First-principles data

Q: What does r2SCAN+U give for CdInPuCl6 in P-31c?
A: The convex hull distance ΔE_hull is 38 meV per atom and the theoretical density is 3.92 g/cc.